At the r²SCAN level, Ag3Cs2TeBr3 in P2_1 shows a computed band gap E_g of 1.1 eV.
According to r²SCAN, cubic Sc2O3 in Ia-3 has a formation energy per atom of -3.9 eV/atom. Measurements on it find a formation enthalpy of -1909 kJ/mol (cubic).
At the r²SCAN level, mullite-type Al5O9B shows a magnetic moment per atom of 0.0 μB/atom.
According to r2SCAN+rVV10, CdP2H6I2 in P2_1/c has a magnetic moment per atom of 0.0 μB/atom.
According to r²SCAN, copper manganese antimonide (MnCuSb) in F-43m has a formation energy per atom of -0.1 eV/atom.
At the r²SCAN level, Sm2SrS2F4 in P4/nmm shows a volume per atom of 18 Å³/atom.
At the r²SCAN level, Cu3Y2LaSi3 in P-6m2 shows a formation energy per atom of -0.7 eV/atom.
At the BEEF-vdW level, Ta2CuLiS4 in R-3m shows a ρ_calc of 6.86 g/cm3.
At the PBE barriers and bonds in kinetic Monte Carlo level, Cu/Pd(100) (ε = −2%, T = 289 K, F = 0.001 ML/s) shows a log₁₀ of the nucleation density in islands/cm² of 12.84 and a share of the seed surface remaining bare after 1 ML of growth of 0.644 %.
At the r2SCAN+rVV10 level, the (103) face of thallic chloride (TlCl3) in Pnnm shows a surface energy σ of 0.2 J m-2.
At the r²SCAN level, gallium(III) fluoride (GaF3) in R-3c shows a computed minimum vertical gap between the valence and conduction bands of 6.24 eV. In the lab, it shows a band gap of 9.8 eV.
According to r²SCAN, LuOF in Fddd has a formation energy per atom of -4.1 eV/atom.
According to r²SCAN, Sr4P6N12Se in I-43m has a ρ_calc of 3.72 g/cm3 and a cohesive energy E_c of 4.92 eV/atom.
According to RPBE, the (100) face of B1 terbium monotelluride has a RPBE molecular adsorption energy of NH3 of -0.58 eV.
According to r2SCAN+rVV10, AlNaS2 in P6_3mc has a magnetic moment per atom of 0.0 μB/atom.
At the HSE (33% exact exchange) defect energies with mass action level, CuAlS2–CuGaS2 alloy (10% CuGaS2) doped with Zn to 10^20.4 cm⁻³ and grown at 950 °C at anion share 1 and copper share 1 shows a log10 of the solubility limit in cm⁻³ of 20.33 and a supersaturation of the dopant of 0.0169 eV.